First-principles data

MgS0.875Te0.125/ZnSe0.8125Te0.1875 on ZnSe0.8125Te0.1875(110) by HSE06 + spin-orbit coupling -> band offset CBM(ZnSe₀.₈₁₂₅Te₀.₁₈₇₅) − CBM(MgS₀.₈₇₅Te₀.₁₂₅) -0.504 eV, band offset VBM(MgS₀.₈₇₅Te₀.₁₂₅) − VBM(ZnSe₀.₈₁₂₅Te₀.₁₈₇₅) -0.933 eV, theoretical energy gap of MgS₀.₈₇₅Te₀.₁₂₅ 3.450 eV, theoretical energy gap of ZnSe₀.₈₁₂₅Te₀.₁₈₇₅ 2.013 eV
junction between InAlAs (In fraction 0.1875) and InGaP (In fraction 0.875) on a (001) InP substrate by HSE06 + spin-orbit coupling -> band offset CBM(In₀.₈₇₅Ga₀.₁₂₅P) − CBM(In₀.₁₈₇₅Al₀.₈₁₂₅As) -0.467 eV, band offset VBM(In₀.₁₈₇₅Al₀.₈₁₂₅As) − VBM(In₀.₈₇₅Ga₀.₁₂₅P) 0.059 eV, theoretical energy gap of In₀.₁₈₇₅Al₀.₈₁₂₅As 1.753 eV, theoretical energy gap of In₀.₈₇₅Ga₀.₁₂₅P 1.345 eV
junction between Hg₀.₁₈₇₅Cd₀.₈₁₂₅S₀.₅Se₀.₅ and InAlAs (In fraction 0.8125) on a (110) In₀.₈₁₂₅Al₀.₁₈₇₅As substrate by HSE06 + spin-orbit coupling (remark: this method failed a lab check: barrier for electrons) -> band offset CBM(In₀.₈₁₂₅Al₀.₁₈₇₅As) − CBM(Hg₀.₁₈₇₅Cd₀.₈₁₂₅S₀.₅Se₀.₅) 0.166 eV
Al0.875Ga0.125Sb/Al0.6875Ga0.3125Sb on InAs(110) by HSE06 + spin-orbit coupling -> band offset CBM(Al₀.₆₈₇₅Ga₀.₃₁₂₅Sb) − CBM(Al₀.₈₇₅Ga₀.₁₂₅Sb) 0.033 eV, band offset VBM(Al₀.₈₇₅Ga₀.₁₂₅Sb) − VBM(Al₀.₆₈₇₅Ga₀.₃₁₂₅Sb) -0.080 eV, theoretical energy gap of Al₀.₈₇₅Ga₀.₁₂₅Sb 1.320 eV, theoretical energy gap of Al₀.₆₈₇₅Ga₀.₃₁₂₅Sb 1.273 eV
junction between ZnSeTe (Te fraction 0.5) and CdS on a (001) InP substrate by HSE06 + spin-orbit coupling -> band offset CBM(CdS) − CBM(ZnSe₀.₅Te₀.₅) -0.937 eV, band offset VBM(ZnSe₀.₅Te₀.₅) − VBM(CdS) 1.091 eV, theoretical energy gap of ZnSe₀.₅Te₀.₅ 1.938 eV, theoretical energy gap of CdS 2.092 eV
junction between KNb₀.₂₅Sb₀.₇₅O₃ and PbSn₀.₅Ti₀.₅O₃ on a (001) SrTiO₃ substrate by a dielectric-dependent hybrid + spin-orbit coupling (remark: this method failed a lab check: barrier for electrons) -> band offset CBM(PbSn₀.₅Ti₀.₅O₃) − CBM(KNb₀.₂₅Sb₀.₇₅O₃) 0.925 eV
CaZr0.5Hf0.5O3/LaSc0.5In0.5O3 on LaSc0.5In0.5O3(001) by a dielectric-dependent hybrid + spin-orbit coupling (remark: this method failed a lab check: barrier for electrons) -> band offset CBM(LaSc₀.₅In₀.₅O₃) − CBM(CaZr₀.₅Hf₀.₅O₃) 0.644 eV
junction between Al₀.₃₁₂₅Ga₀.₆₈₇₅As₀.₆₂₅P₀.₃₇₅ and Al₀.₃₇₅Ga₀.₆₂₅As₀.₁₈₇₅P₀.₈₁₂₅ on a (001) In₀.₁₈₇₅Ga₀.₈₁₂₅P substrate by HSE06 + spin-orbit coupling -> band offset CBM(Al₀.₃₇₅Ga₀.₆₂₅As₀.₁₈₇₅P₀.₈₁₂₅) − CBM(Al₀.₃₁₂₅Ga₀.₆₈₇₅As₀.₆₂₅P₀.₃₇₅) -0.139 eV, band offset VBM(Al₀.₃₁₂₅Ga₀.₆₈₇₅As₀.₆₂₅P₀.₃₇₅) − VBM(Al₀.₃₇₅Ga₀.₆₂₅As₀.₁₈₇₅P₀.₈₁₂₅) 0.307 eV, theoretical energy gap of Al₀.₃₁₂₅Ga₀.₆₈₇₅As₀.₆₂₅P₀.₃₇₅ 1.907 eV, theoretical energy gap of Al₀.₃₇₅Ga₀.₆₂₅As₀.₁₈₇₅P₀.₈₁₂₅ 2.075 eV
In0.5Ga0.5As0.25P0.75/In0.75Ga0.25P on GaP0.5625Sb0.4375(001) by HSE06 + spin-orbit coupling -> band offset CBM(In₀.₇₅Ga₀.₂₅P) − CBM(In₀.₅Ga₀.₅As₀.₂₅P₀.₇₅) -0.079 eV, band offset VBM(In₀.₅Ga₀.₅As₀.₂₅P₀.₇₅) − VBM(In₀.₇₅Ga₀.₂₅P) 0.102 eV, theoretical energy gap of In₀.₅Ga₀.₅As₀.₂₅P₀.₇₅ 1.563 eV, theoretical energy gap of In₀.₇₅Ga₀.₂₅P 1.585 eV
junction between InAlP (In fraction 0.1875) and AlAsP (P fraction 0.625) on a (001) In₀.₁₈₇₅Al₀.₈₁₂₅P substrate by HSE06 + spin-orbit coupling -> band offset CBM(AlAs₀.₃₇₅P₀.₆₂₅) − CBM(In₀.₁₈₇₅Al₀.₈₁₂₅P) -0.036 eV, band offset VBM(In₀.₁₈₇₅Al₀.₈₁₂₅P) − VBM(AlAs₀.₃₇₅P₀.₆₂₅) -0.126 eV, theoretical energy gap of In₀.₁₈₇₅Al₀.₈₁₂₅P 2.236 eV, theoretical energy gap of AlAs₀.₃₇₅P₀.₆₂₅ 2.073 eV
junction between InAs and AlAsSb (Sb fraction 0.6875) on a (001) InAs substrate by HSE06 + spin-orbit coupling -> band offset CBM(AlAs₀.₃₁₂₅Sb₀.₆₈₇₅) − CBM(InAs) 1.200 eV, band offset VBM(InAs) − VBM(AlAs₀.₃₁₂₅Sb₀.₆₈₇₅) -0.099 eV, theoretical energy gap of InAs 0.300 eV, theoretical energy gap of AlAs₀.₃₁₂₅Sb₀.₆₈₇₅ 1.401 eV
junction between In₀.₆₂₅Ga₀.₃₇₅As₀.₆₈₇₅P₀.₃₁₂₅ and InAlP (In fraction 0.9375) on a (110) InP substrate by HSE06 + spin-orbit coupling -> band offset CBM(In₀.₉₃₇₅Al₀.₀₆₂₅P) − CBM(In₀.₆₂₅Ga₀.₃₇₅As₀.₆₈₇₅P₀.₃₁₂₅) 0.282 eV, band offset VBM(In₀.₆₂₅Ga₀.₃₇₅As₀.₆₈₇₅P₀.₃₁₂₅) − VBM(In₀.₉₃₇₅Al₀.₀₆₂₅P) 0.384 eV, theoretical energy gap of In₀.₆₂₅Ga₀.₃₇₅As₀.₆₈₇₅P₀.₃₁₂₅ 0.802 eV, theoretical energy gap of In₀.₉₃₇₅Al₀.₀₆₂₅P 1.468 eV
junction between β-(Al0.125Ga0.875)2O3 and β-Ga2O3 on a (010) β-(Al0.125Ga0.875)2O3 substrate by a dielectric-dependent hybrid + spin-orbit coupling -> band offset CBM(β-Ga2O3) − CBM(β-(Al0.125Ga0.875)2O3) -0.234 eV, theoretical energy gap of β-(Al0.125Ga0.875)2O3 5.310 eV, theoretical energy gap of β-Ga₂O₃ 5.107 eV
Si0.46875Ge0.53125/Si0.875Ge0.125 on Si(110) by HSE06 + spin-orbit coupling -> band offset CBM(Si₀.₈₇₅Ge₀.₁₂₅) − CBM(Si₀.₄₆₈₇₅Ge₀.₅₃₁₂₅) -0.082 eV, band offset VBM(Si₀.₄₆₈₇₅Ge₀.₅₃₁₂₅) − VBM(Si₀.₈₇₅Ge₀.₁₂₅) 0.434 eV, theoretical energy gap of Si₀.₄₆₈₇₅Ge₀.₅₃₁₂₅ 0.663 eV, theoretical energy gap of Si₀.₈₇₅Ge₀.₁₂₅ 1.016 eV
junction between Cd₀.₈₇₅Mg₀.₁₂₅S₀.₉₃₇₅Te₀.₀₆₂₅ and Zn₀.₆₈₇₅Mg₀.₃₁₂₅Se₀.₅₆₂₅Te₀.₄₃₇₅ on a (001) Hg₀.₄₃₇₅Cd₀.₅₆₂₅S substrate by HSE06 + spin-orbit coupling -> band offset CBM(Zn₀.₆₈₇₅Mg₀.₃₁₂₅Se₀.₅₆₂₅Te₀.₄₃₇₅) − CBM(Cd₀.₈₇₅Mg₀.₁₂₅S₀.₉₃₇₅Te₀.₀₆₂₅) 0.748 eV, band offset VBM(Cd₀.₈₇₅Mg₀.₁₂₅S₀.₉₃₇₅Te₀.₀₆₂₅) − VBM(Zn₀.₆₈₇₅Mg₀.₃₁₂₅Se₀.₅₆₂₅Te₀.₄₃₇₅) -0.689 eV, theoretical energy gap of Cd₀.₈₇₅Mg₀.₁₂₅S₀.₉₃₇₅Te₀.₀₆₂₅ 2.020 eV, theoretical energy gap of Zn₀.₆₈₇₅Mg₀.₃₁₂₅Se₀.₅₆₂₅Te₀.₄₃₇₅ 2.079 eV
junction between LaAl₀.₇₅Y₀.₂₅O₃ and SrSnO₃ on a (001) LaGa₀.₅In₀.₅O₃ substrate by a dielectric-dependent hybrid + spin-orbit coupling (remark: this method failed a lab check: barrier for electrons) -> band offset CBM(SrSnO₃) − CBM(LaAl₀.₇₅Y₀.₂₅O₃) -2.602 eV
junction between AgSbO₃ and K₀.₅Ag₀.₅TaO₃ on a (001) AgSbO₃ substrate by a dielectric-dependent hybrid + spin-orbit coupling (remark: this method failed a lab check: barrier for electrons) -> band offset CBM(K₀.₅Ag₀.₅TaO₃) − CBM(AgSbO₃) 2.112 eV
junction between InAsP (P fraction 0.25) and AlGaSb (Al fraction 0.75) on a (001) GaSb substrate by HSE06 + spin-orbit coupling -> band offset CBM(Al₀.₇₅Ga₀.₂₅Sb) − CBM(InAs₀.₇₅P₀.₂₅) 1.265 eV, band offset VBM(InAs₀.₇₅P₀.₂₅) − VBM(Al₀.₇₅Ga₀.₂₅Sb) -0.350 eV, theoretical energy gap of InAs₀.₇₅P₀.₂₅ 0.435 eV, theoretical energy gap of Al₀.₇₅Ga₀.₂₅Sb 1.350 eV
junction between ZnSTe (Te fraction 0.4375) and MgS₀.₈₁₂₅Se₀.₁₂₅Te₀.₀₆₂₅ on a (001) ZnSe₀.₉₃₇₅Te₀.₀₆₂₅ substrate by HSE06 + spin-orbit coupling -> band offset CBM(MgS₀.₈₁₂₅Se₀.₁₂₅Te₀.₀₆₂₅) − CBM(ZnS₀.₅₆₂₅Te₀.₄₃₇₅) 0.147 eV, band offset VBM(ZnS₀.₅₆₂₅Te₀.₄₃₇₅) − VBM(MgS₀.₈₁₂₅Se₀.₁₂₅Te₀.₀₆₂₅) 1.220 eV, theoretical energy gap of ZnS₀.₅₆₂₅Te₀.₄₃₇₅ 2.211 eV, theoretical energy gap of MgS₀.₈₁₂₅Se₀.₁₂₅Te₀.₀₆₂₅ 3.579 eV
junction between SiGe (Ge fraction 0.4375) and Si₀.₃₄₃₇₅Ge₀.₆₂₅Sn₀.₀₃₁₂₅ on a (001) Si₀.₅Ge₀.₅ substrate by HSE06 + spin-orbit coupling -> band offset CBM(Si₀.₃₄₃₇₅Ge₀.₆₂₅Sn₀.₀₃₁₂₅) − CBM(Si₀.₅₆₂₅Ge₀.₄₃₇₅) 0.140 eV, band offset VBM(Si₀.₅₆₂₅Ge₀.₄₃₇₅) − VBM(Si₀.₃₄₃₇₅Ge₀.₆₂₅Sn₀.₀₃₁₂₅) -0.291 eV, theoretical energy gap of Si₀.₅₆₂₅Ge₀.₄₃₇₅ 0.955 eV, theoretical energy gap of Si₀.₃₄₃₇₅Ge₀.₆₂₅Sn₀.₀₃₁₂₅ 0.805 eV
InAs0.5625Sb0.4375/InAs on InP0.4375Sb0.5625(001) by HSE06 + spin-orbit coupling (remark: a layer has next to no gap) -> band offset CBM(InAs) − CBM(InAs₀.₅₆₂₅Sb₀.₄₃₇₅) -0.207 eV, band offset VBM(InAs₀.₅₆₂₅Sb₀.₄₃₇₅) − VBM(InAs) 0.216 eV, theoretical energy gap of InAs₀.₅₆₂₅Sb₀.₄₃₇₅ 0.030 eV, theoretical energy gap of InAs 0.039 eV
GaAs0.4375P0.5625/In0.25Al0.3125Ga0.4375P on GaAs(001) by HSE06 + spin-orbit coupling -> band offset CBM(In₀.₂₅Al₀.₃₁₂₅Ga₀.₄₃₇₅P) − CBM(GaAs₀.₄₃₇₅P₀.₅₆₂₅) -0.110 eV, band offset VBM(GaAs₀.₄₃₇₅P₀.₅₆₂₅) − VBM(In₀.₂₅Al₀.₃₁₂₅Ga₀.₄₃₇₅P) 0.383 eV, theoretical energy gap of GaAs₀.₄₃₇₅P₀.₅₆₂₅ 1.711 eV, theoretical energy gap of In₀.₂₅Al₀.₃₁₂₅Ga₀.₄₃₇₅P 1.984 eV
junction between HgZnTe (Hg fraction 0.375) and MgTe on a (001) MgTe substrate by HSE06 + spin-orbit coupling -> band offset CBM(MgTe) − CBM(Hg₀.₃₇₅Zn₀.₆₂₅Te) 1.214 eV, band offset VBM(Hg₀.₃₇₅Zn₀.₆₂₅Te) − VBM(MgTe) 1.015 eV, theoretical energy gap of Hg₀.₃₇₅Zn₀.₆₂₅Te 0.773 eV, theoretical energy gap of MgTe 3.003 eV
junction between In₀.₀₆₂₅Al₀.₉₃₇₅As₀.₈₁₂₅P₀.₁₈₇₅ and Ge on a (110) GaAs substrate by HSE06 + spin-orbit coupling (remark: this method failed a lab check: barrier for electrons) -> band offset CBM(Ge) − CBM(In₀.₀₆₂₅Al₀.₉₃₇₅As₀.₈₁₂₅P₀.₁₈₇₅) -0.003 eV